Compound; Case; Theory; Remark; Q_Bader(adsorbate), net [e]; Work function change upon adsorption [eV]
Hf(NEtMe)4 adsorbed on Ru(0001), with a full layer of H in fcc hollows; coverage 0.63 per nm², intact; r2SCAN+rVV10; at best metastable, as a reacted form is lower in r2SCAN+rVV10; 0.14; -0.69